Simulation summary

| crystal | case | method | remark | equilibrium charge state for EF = E_VBM of 4H-SiC [e] | equilibrium defect charge with EF aligned to the bottom of the conduction band of 4H-SiC [e] |
|---|---|---|---|---|---|
| B_C at a C dangling-bond site backed by three Si atoms near the SiO2/4H-SiC{0001} interface | 0.9 Å deep in 4H-SiC, interface 2, C-face (000-1) 4H-SiC/SiO2 | HISS | one site in one model; shallow levels aren't counted | 1 | -1 |